DFT results

Task: estimate the revTPSS result for TaGe (space group #194) (remark: doubtful: it includes the strain energy of another functional's geometry).
Answer: E − E(P213) 173.9 meV atom⁻¹